DFT results

Compound & Space group & Method & Remark & Result \\
\hline
OSc₆Tl₂ & #225 & r2SCAN & the crystal is unstable & energy released on reaction with solid magnesium 0.18 eV per Mg atom \\
B₅BeZr₃ & #189 & r2SCAN & - & energy released on reaction with solid magnesium 0.00 eV per Mg atom; mass of Mg taken up in step 1 relative to initial sample mass 0.0 % \\
CaBe2Ge2-type Ir₂Si₂Y & - & r2SCAN & the crystal is unstable & energy released on reaction with solid magnesium 0.13 eV per Mg atom \\
OSc₃Zn & #221 & r2SCAN & - & energy released on reaction with solid magnesium 0.00 eV per Mg atom; mass of Mg taken up in step 1 relative to initial sample mass 0.0 % \\